Simulation summary

Al3Au3Ca (space group P21/m) was studied in r2SCAN meta-GGA, where its distance between the nearest gold and aluminum atoms equals 2.54 angstrom and its distance between the nearest calcium and gold atoms equals 3.14 angstrom. Within r2SCAN meta-GGA, Zn3Ni2Sc2 (space group C2/m) is found to have a distance between the nearest nickel and zinc atoms of 2.44 angstrom and a distance between the nearest scandium and nickel atoms of 2.67 angstrom. Within r2SCAN meta-GGA, La2CuPtO6 (space group C2/m) is found to have a distance between the nearest copper and oxygen atoms of 1.96 angstrom, a distance between the nearest platinum and oxygen atoms of 2.03 angstrom and a distance between the nearest lanthanum and oxygen atoms of 2.36 angstrom. PtPmRa2O6 (space group Fm-3m) was studied in r2SCAN meta-GGA, where its distance between the nearest platinum and oxygen atoms equals 1.99 angstrom, its distance between the nearest promethium and oxygen atoms equals 2.30 angstrom and its distance between the nearest radium and oxygen atoms equals 3.03 angstrom. BiCo6Sc12 (space group Im-3) was studied in r2SCAN meta-GGA, where its minimum Co–Co interatomic distance equals 2.12 angstrom, its distance between the nearest scandium and cobalt atoms equals 2.42 angstrom and its distance between the nearest scandium and bismuth atoms equals 3.26 angstrom. Within r2SCAN meta-GGA, GaAuPd2 (space group Fmmm) is found to have a distance between the nearest palladium and gallium atoms of 2.56 angstrom and a distance between the nearest gold and gallium atoms of 2.66 angstrom. AuAgSc2 (space group P4/mmm) was studied in r2SCAN meta-GGA, where its distance between the nearest scandium and silver atoms equals 2.94 angstrom and its distance between the nearest scandium and gold atoms equals 2.94 angstrom. Os2Sr3LiO9 (space group P-3m1) was studied in r2SCAN meta-GGA, where its distance between the nearest osmium and oxygen atoms equals 1.87 angstrom, its distance between the nearest lithium and oxygen atoms equals 2.05 angstrom and its distance between the nearest strontium and oxygen atoms equals 2.72 angstrom. Within r²SCAN+rVV10, In2Ba3Te6 (space group C2/c) is found to have a distance between the nearest indium and tellurium atoms of 2.74 angstrom and a distance between the nearest barium and tellurium atoms of 3.48 angstrom. Within r²SCAN+rVV10, Sn3MgTe4 (space group P4/mmm) is found to have a distance between the nearest magnesium and tellurium atoms of 2.97 angstrom and a distance between the nearest tin and tellurium atoms of 3.06 angstrom. HfFeAcO5 (space group C2/c) was studied in r²SCAN+U, where its distance between the nearest iron and oxygen atoms equals 1.88 angstrom, its distance between the nearest hafnium and oxygen atoms equals 2.02 angstrom and its distance between the nearest actinium and oxygen atoms equals 2.45 angstrom. Pt5Pd2Ti (space group Pbam) was studied in r2SCAN meta-GGA, where its distance between the nearest titanium and platinum atoms equals 2.70 angstrom, its distance between the nearest palladium and platinum atoms equals 2.72 angstrom and its minimum Pt–Pt interatomic distance equals 2.74 angstrom. BaNiIrZn (space group R3m) was studied in r2SCAN meta-GGA, where its distance between the nearest nickel and iridium atoms equals 2.48 angstrom, its distance between the nearest iridium and zinc atoms equals 2.50 angstrom and its distance between the nearest barium and nickel atoms equals 3.05 angstrom. Within r2SCAN meta-GGA, CaLaAgSn (space group F-43m) is found to have a distance between the nearest calcium and silver atoms of 3.32 angstrom, a distance between the nearest lanthanum and silver atoms of 3.32 angstrom and a distance between the nearest lanthanum and tin atoms of 3.32 angstrom. Within r²SCAN+rVV10, C14H14Cl2CuN2O2 (space group P-1) is found to have a distance between the nearest hydrogen and carbon atoms of 1.08 angstrom, a distance between the nearest carbon and oxygen atoms of 1.22 angstrom, a distance between the nearest nitrogen and carbon atoms of 1.33 angstrom, a distance between the nearest nitrogen and copper atoms of 1.97 angstrom and a distance between the nearest copper and chlorine atoms of 2.34 angstrom. Within r2SCAN meta-GGA, SnCd2Tl3F9 (space group P-3m1) is found to have a distance between the nearest cadmium and fluorine atoms of 2.19 angstrom, a distance between the nearest tin and fluorine atoms of 2.34 angstrom and a distance between the nearest thallium and fluorine atoms of 2.90 angstrom.